Computed values

Au1 Ba4 In2 (I4/mmm)
functional: r²SCAN
real part ε<sub>1</sub> of the complex permittivity for 633 nm light: -4.9
dielectric loss factor ε″ at 633 nm wavelength: 10

Ag2 Sn1 Zn2 (P4/mbm)
functional: r²SCAN
real part ε<sub>1</sub> of the complex permittivity for 633 nm light: -30
dielectric loss factor ε″ at 633 nm wavelength: 21

LaZn3Ge2 (C2/m)
functional: r²SCAN
real part ε<sub>1</sub> of the complex permittivity for 633 nm light: -0.23
dielectric loss factor ε″ at 633 nm wavelength: 25

LaIn3 (P63/mmc)
functional: r²SCAN
real part ε<sub>1</sub> of the complex permittivity for 633 nm light: -18
dielectric loss factor ε″ at 633 nm wavelength: 23

As1 Bi2 Rh3 (Cmc2<sub>1</sub>)
functional: r²SCAN
real part ε<sub>1</sub> of the complex permittivity for 633 nm light: 3.4
dielectric loss factor ε″ at 633 nm wavelength: 22

Al1 Pt1 Zr1 (P-62m)
functional: r²SCAN
real part ε<sub>1</sub> of the complex permittivity for 633 nm light: 2.9
dielectric loss factor ε″ at 633 nm wavelength: 24

Cu3Si (Pm-3m)
functional: r²SCAN
real part ε<sub>1</sub> of the complex permittivity for 633 nm light: -21
dielectric loss factor ε″ at 633 nm wavelength: 13

O3 Rh1 Sr1 (I4/mcm)
functional: r²SCAN
real part ε<sub>1</sub> of the complex permittivity for 633 nm light: 1.1
dielectric loss factor ε″ at 633 nm wavelength: 12

Ni5 Pd4 (I4/mmm)
functional: r²SCAN
real part ε<sub>1</sub> of the complex permittivity for 633 nm light: -17
dielectric loss factor ε″ at 633 nm wavelength: 19

As1 Ge1 Se2 Th4 (P2/m)
functional: r2SCAN+rVV10
real part ε<sub>1</sub> of the complex permittivity for 633 nm light: 0.23
dielectric loss factor ε″ at 633 nm wavelength: 5.0

Fe2CoZnN (P4/mmm)
functional: r²SCAN
real part ε<sub>1</sub> of the complex permittivity for 633 nm light: 4.6
dielectric loss factor ε″ at 633 nm wavelength: 17

ScCuSi2 (Cmcm)
functional: r²SCAN
real part ε<sub>1</sub> of the complex permittivity for 633 nm light: 2.6
dielectric loss factor ε″ at 633 nm wavelength: 21

Ge1 La2 Zn7 (P-4m2)
functional: r²SCAN
real part ε<sub>1</sub> of the complex permittivity for 633 nm light: -3.4
dielectric loss factor ε″ at 633 nm wavelength: 23

As2 Sb1 (C2/m)
functional: r2SCAN+rVV10
real part ε<sub>1</sub> of the complex permittivity for 633 nm light: 6.0
dielectric loss factor ε″ at 633 nm wavelength: 29

Ni1 Pt2 Se6 (C2/m)
functional: r2SCAN+rVV10
real part ε<sub>1</sub> of the complex permittivity for 633 nm light: 9.2
dielectric loss factor ε″ at 633 nm wavelength: 18

Pd7InP2Te2 (I4/mmm)
functional: r²SCAN
real part ε<sub>1</sub> of the complex permittivity for 633 nm light: -15
dielectric loss factor ε″ at 633 nm wavelength: 25